Simulation summary

* reduced-density amorphous InGaZnO4 (ρ = 5.53 g cm⁻³), Zn atom (bonded to 5 O; 3.82 Å from the defect) at an O vacancy (charge +2; the missing O was bonded to 1 Ga and 3 Zn; nearest metals Ga at 2.3 Å, Zn at 2.6 Å, Zn at 3.1 Å, Zn at 3.5 Å and Ga at 3.6 Å): DFT (r2SCAN) (remark: such values missed their lab check; a learned potential made the glass) electric quadrupole interaction constant C_Q(⁶⁷Zn) -26.8 MHz, electric-field-gradient (EFG) asymmetry η 0.37
* In-Ga-Zn oxide (amorphous, 1:1:4 metal atomic ratio), Zn atom (bonded to 5 O at 1.90 to 2.36 Å), pristine, quenched model 2: LAK on r2SCAN geometries (remark: such values missed their lab check; a learned potential made the glass) electric quadrupole interaction constant C_Q(⁶⁷Zn) -27.7 MHz
* In-Ga-Zn oxide (amorphous, 1:3:6 metal atomic ratio), Zn atom (bonded to 4 O; 2.81 Å from the defect) at interstitial H (charge -1; as a hydroxyl; nearest metals Ga at 2.3 Å, Zn at 2.4 Å, Zn at 2.7 Å, Zn at 2.8 Å and In at 3.0 Å): HSE06 on r2SCAN geometries (remark: such values missed their lab check; a learned potential made the glass; metals trap two of the electrons, and in HSE06 such forms are almost never as stable as charge +1) electric quadrupole interaction constant C_Q(⁶⁷Zn) -32.5 MHz
* amorphous indium zinc oxide with an atomic In:Zn ratio of 1:3, Zn atom (bonded to 4 O; 2.73 Å from the defect) at interstitial H (charge +1; as a hydroxyl; nearest metals Zn at 2.3 Å, Zn at 2.3 Å, Zn at 2.5 Å, Zn at 2.5 Å and In at 2.6 Å): DFT (r2SCAN) (remark: such values missed their lab check; a learned potential made the glass; the sign means little, as η is near 1) electric quadrupole interaction constant C_Q(⁶⁷Zn) -10.9 MHz, electric-field-gradient (EFG) asymmetry η 0.91
* In-Ga-Zn oxide (amorphous, 2:1:1 metal atomic ratio), Zn atom (bonded to 4 O; to 5 O without the defect; 2.55 Å from the defect) at an O vacancy (charge 0; the missing O was bonded to 1 In, 1 Ga and 1 Zn; nearest metals Ga at 1.5 Å, In at 1.9 Å, Zn at 2.5 Å, Ga at 3.4 Å and Zn at 3.5 Å): HSE06 on r2SCAN geometries (remark: such values missed their lab check; a learned potential made the glass) electric quadrupole interaction constant C_Q(⁶⁷Zn) 31.0 MHz
* In-Ga-Zn oxide (amorphous, 1:1:2 metal atomic ratio), Zn atom (bonded to 4 O; 3.86 Å from the defect) at an O vacancy holding one H (charge +1; as H on metal; the missing O was bonded to 1 In and 2 Zn; nearest metals Zn at 1.8 Å, Zn at 1.9 Å, In at 2.8 Å, Zn at 2.8 Å and Zn at 3.3 Å): LAK on r2SCAN geometries (remark: such values missed their lab check; a learned potential made the glass) electric quadrupole interaction constant C_Q(⁶⁷Zn) -21.1 MHz
* In-Ga-Zn oxide (amorphous, 5:1:6 metal atomic ratio), Zn atom (bonded to 3 O and 1 H; to 4 O without the defect; 1.72 Å from the defect) at an O vacancy holding two H (charge 0; as two H on metals; the missing O was bonded to 1 In, 1 Ga and 1 Zn; nearest metals Zn at 1.9 Å, Ga at 1.9 Å, In at 2.3 Å, Zn at 3.4 Å and Zn at 3.5 Å): DFT (r2SCAN) (remark: such values missed their lab check; a learned potential made the glass) electric quadrupole interaction constant C_Q(⁶⁷Zn) -24.5 MHz, electric-field-gradient (EFG) asymmetry η 0.65
* amorphous In-Zn oxide (In:Zn = 1:1), Zn atom (bonded to 4 O at 1.87 to 2.34 Å), defect-free, quenched sample 1: HSE06 on r2SCAN geometries (remark: such values missed their lab check; a learned potential made the glass) electric quadrupole interaction constant C_Q(⁶⁷Zn) 48.1 MHz
* In-Ga-Zn oxide (amorphous, 5:1:3 metal atomic ratio), Zn atom (bonded to 4 O; 3.92 Å from the defect) at an O vacancy (charge 0; the missing O was bonded to 3 In and 1 Zn; nearest metals Zn at 1.6 Å, In at 2.0 Å, In at 2.2 Å, In at 2.4 Å and In at 3.6 Å): DFT (r2SCAN) (remark: such values missed their lab check; a learned potential made the glass; it may ionize in a larger cell) electric quadrupole interaction constant C_Q(⁶⁷Zn) 16.7 MHz, electric-field-gradient (EFG) asymmetry η 0.41